First-principles data

Within r2SCAN + transition-state theory with a kT/h prefactor, a Si dangling bond (backed by three Si, a model of the Pb1 centre) near the interface of Si4O5N2 on a Si(001) substrate (1.0 Å into the Si from interface 2, total charge 0, reaction: Si-F → bare Si + F in a nearby bond) (remark: one path at one site in one model; the bonds that change differ from those named; may include a change elsewhere in the stack; not checked against measurements) is found to have a log₁₀ of the forward reaction rate constant, s⁻¹, at 125 °C of -17.6 and a log₁₀ of the forward reaction rate constant, s⁻¹, at 400 °C of -4.9.